- Zn$_2$CdS$_3$(110) [Cmc2$_1$], 17.5 Å slab: DFT (PBEsol) conduction band minimum below the vacuum level 4.03 eV
- HgZn$_2$S$_2$Se(11$\bar{2}$0) [P3m1], 4.0 Å slab: SCAN+rVV10 conduction band minimum below the vacuum level 3.82 eV
- ScZrTaO6 [P42nm], (100) surface, 9.6 Å film: r2SCAN+D3(BJ) conduction band minimum below the vacuum level 3.95 eV
- MgZnO$_2$(100) [Pmmn], 6.0 Å slab: hybrid DFT (HSE06) conduction band minimum below the vacuum level 3.40 eV